* Al vacancy hopping along the symmetric Σ3 (112)[1-10] tilt boundary in CsCl-structure NiAl: DFT-r2SCAN (remark: not checked against measurements) energy change on moving the defect from bulk NiAl to the boundary (negative if energetically favourable) -0.39 eV